Simulation summary

Formula & Symmetry & Case & Method & Remark & Result \\
\hline
magnesium lead tin sulfide (MgPb₃Sn₂S₆) & P3m1 & - & PBEsol & - & lowest zone-center optical phonon frequency (negative if imaginary) 30.78 cm^-1 \\
HgSnSeTe & P4/mmm & - & rVV10 & - & lowest zone-center optical phonon frequency (negative if imaginary) -48.53 cm^-1 \\
CsScH₂P₂O₈ & P2₁/c & uniaxial [100] strain of +1.5% & r²SCAN+D3(BJ) & - & lowest zone-center optical phonon frequency (negative if imaginary) 37.40 cm^-1; average electronic part of the relative permittivity 2.739; zero-frequency electronic refractive index (directional average) 1.655 \\
gold germanide (Au₇Ge) & Fm3̄m & - & PET-OMAD-S (machine-learned potential) & - & lowest zone-center optical phonon frequency (negative if imaginary) -28.51 cm^-1 \\
Cd3ZnS2Te2 & R3m & - & Stillinger-Weber (force field) & - & lowest zone-center optical phonon frequency (negative if imaginary) 43.99 cm^-1 \\
C₂₄H₁₈N₆ & P1̄ & - & rVV10 & - & lowest zone-center optical phonon frequency (negative if imaginary) 31.20 cm^-1 \\
C14H16Ag2N6O8 & P-1 & at 2 GPa & PET-OMAD-S+D3(BJ) (machine-learned potential) & - & lowest zone-center optical phonon frequency (negative if imaginary) -39.66 cm^-1 \\
CaSiBr6 & R-3 & - & PET-MAD-S 1.6 (machine-learned potential) & - & lowest zone-center optical phonon frequency (negative if imaginary) 66.73 cm^-1 \\
magnesium beryllium zinc selenide (MgBeZn₃Se₅) & Imm2 & - & PET-MAD-S 1.6 (machine-learned potential) & - & lowest zone-center optical phonon frequency (negative if imaginary) 51.02 cm^-1 \\
Li₂Cd₂PSb & R3m & - & PBEsol & - & lowest zone-center optical phonon frequency (negative if imaginary) 47.41 cm^-1 \\
Mg₂ZrTiIr₂Zn₂ & P4̄m2 & - & PBEsol & - & lowest zone-center optical phonon frequency (negative if imaginary) 54.71 cm^-1 \\
Sr-Pd-Ga-Al compound SrPd₂GaAl & I4̄m2 & - & MACE-MPA-0 (machine-learned potential) & - & lowest zone-center optical phonon frequency (negative if imaginary) 82.42 cm^-1 \\
Cu-Ni-Sn compound Cu₂NiSn & P4/mmm & uniaxial ε_[110] = -4.5%, ε⊥ = 0 & HSE06 & - & lowest zone-center optical phonon frequency (negative if imaginary) 123.5 cm^-1 \\
Fe-Pt-Mn compound FePt₂Mn & Pmmm & - & r2SCAN & not the ground state & lowest zone-center optical phonon frequency (negative if imaginary) 94.67 cm^-1 \\
niobium cobalt palladium silicide (Nb₃Co₂PdSi₃) & P3m1 & - & SevenNet-l3i5 (machine-learned potential) & - & lowest zone-center optical phonon frequency (negative if imaginary) 79.14 cm^-1 \\
Nb-Mo compound Nb₅Mo & P3̄m1 & - & HSE06 & - & lowest zone-center optical phonon frequency (negative if imaginary) 130.7 cm^-1 \\